Computed values

Co(tmeda)(CH3)Cl adsorbed on Co(0001) (tmeda: tetramethylethylenediamine) was studied in rev-vdW-DF2 (remark: some starts fell apart, so it may be short-lived), where its shortest bond from adsorbate C to surface Co equals 2.19 Å.